Computed values

## the reaction Ir(MeCp)(chd)* + O* → Ir(cyclo[CH2CHCHCHCHCH])(MeCp)* + OH* on Ir(100), chd: 1,3-cyclohexadiene
rev-vdW-DF2 results
remark: this method puts whole depositions too far uphill; an adsorbate's ring lies on the surface, and has nearly left its metal; a bond is so stretched that an adsorbate may be little more than its pieces
reaction energy at infinite separation of the adsorbed species: -1.25 eV

## 6-layer stack of BN in Ab Bc Ca Bc Ca Ab stacking, bottom-up stacking notation, uppercase anions
r²SCAN+rVV10 results
remark: not checked against measurements
average electrostatic potential at the atoms of layer 2 relative to those of layer 1 (layers numbered from the bottom): 143.3 mV
areal density of electrons transferred upward from layer 1 to layer 2: -3.27 ×10¹² cm⁻²
average electrostatic potential at the atoms of layer 3 relative to those of layer 2 (layers numbered from the bottom): 122.5 mV
areal density of electrons transferred upward from layer 2 to layer 3: -3.24 ×10¹² cm⁻²
average electrostatic potential at the atoms of layer 4 relative to those of layer 3 (layers numbered from the bottom): -117.4 mV
areal density of electrons transferred upward from layer 3 to layer 4: 3.31 ×10¹² cm⁻²

## reaction Cu(P(CH3)3)(Cp)* → Cu(P(CH3)3)* + (Cp)* on Al-terminated θ-CuAl2(001) precovered with 16.4 H per nm², periodic surface cell of 1.83 square nanometres
r²SCAN+rVV10//rev-vdW-DF2 results
remark: the same calculation in rev-vdW-DF2 missed its lab check on clean surfaces' barriers; the surface itself rearranges; the layer rearranges into a higher form than its reference, and a lower one may exist; the saddle has no imaginary mode on a rigid slab; may include a further rebuilding of the surface
transition-state energy relative to the adsorbed reactant: 0.25 eV

## cubic BN (F-43m) doped with Mg on 1.56% of the B sites (1.3×10²¹ cm⁻³), periodic dopants in charge state q = 0, undoped lattice parameters from r2SCAN, w/o SOC
TASK on r²SCAN geometries results
remark: not checked against measurements; its carriers are neither clearly free nor bound; the valence band edge is ill-defined
energy shift on doping of the lowest component of the split valence band maximum in the minority-spin channel: -0.327 eV
spectral weight of the lowest-lying minority-spin level derived from the valence-band edge: 36 %
minority-spin VB edge shift (doped − undoped), second-lowest split level: 0.262 eV
share of the valence-band-edge spectral weight in its second-lowest split component (minority spin): 62 %

## TiN(111) with a full NH adlayer extending the nitrogen sublattice, N atom (in C8H24N4Ta; bonded to 2 C and Ta; accepting an H bond from N; one of 4 alike) of the adsorbed product of the step N-H* + Ta(NMe2)5 → N-Ta(NMe2)4* + HNMe2, at a coverage of 1.08/nm²
r²SCAN ΔSCF on r²SCAN+rVV10 geometries results
remark: not checked against measurements; an idealized termination; the product may have lower forms
initial-state part of the N 1s shift (relative to N bonded to 2 C and Ta in gaseous Ta(NMe2)5, a mean over 5 such atoms, after adding the adsorbate-free surface's work function): -0.67 eV

## Si vacancy containing added H near the interface of Si3N4 with the (001) face of Si, 3.8 Å on the silicon side of interface no. 1
r²SCAN results
remark: one site in one model; the defect moves or rebonds away from this site; includes a wider rearrangement of the stack; the carrier is trapped on other atoms nearby; not checked against measurements
energy released on binding a free H atom, with the defect in charge state 0 both before and after: 2.61 eV

## otherwise H-saturated Ge(001)(2×1), reaction SiH3Cl(g) → SiH2Cl* + H* (dissociative adsorption; SiH2Cl goes to the Ge atom and H to the Sn atom) at the two atoms of one dimer (bare Ge and bare Sn), 2.56 nm² simulation cell
HSE06-D3(BJ)//r²SCAN+rVV10 with a ωB97M-V cluster correction results
remark: r2SCAN+rVV10 missed its lab check on barriers
activation energy from the adsorbed state: 1.14 eV
apparent barrier referenced to separated reactants: 0.54 eV
reverse activation barrier E_a(rev): 2.06 eV
overall activation energy, largest rise from any state to a later one: 1.14 eV

## Cu2Al3 (P-3m1), freestanding 0.41-nm-thick (11-20)-oriented thin film, conduction along [0001] at 300 K, 2 atomic planes thick
RPBE on rescaled r²SCAN geometries results
remark: not checked against measurements
ballistic conductance per unit width at E − E_F = -0.2 eV: 3.49 G₀/nm
ballistic conductance per unit width at E − E_F = -0.1 eV: 3.55 G₀/nm
ballistic conductance per unit width at E − E_F = +0.1 eV: 3.64 G₀/nm
ballistic conductance per unit width at E − E_F = +0.2 eV: 3.58 G₀/nm